Ru at the Σ3 (110) twist grain boundary in bcc Mo, 1.19 solute atoms per nm² by DFT (r2SCAN) (remark: this method missed its lab check) => segregation energy at the most favorable segregation site, referenced to the lowest-energy bulk Mo site (negative means segregation is favorable) -0.42 eV